When dissolved Pd in C1 Mo1 (P6̄m2) (element-rich limits at μi = μi(pure element) or where a vacancy formation energy reaches zero, other compounds neglected) is calculated with RPBE on r²SCAN geometries (remark: the same calculation in r2SCAN missed its lab check; this route is in doubt), the equilibrium activation energy Q for diffusion via C vacancies in the Mo-rich limit, measured from its lowest-energy site is 6.67 eV and the equilibrium Ea for C-vacancy-assisted diffusion from the ground-state site, C-rich is 7.78 eV.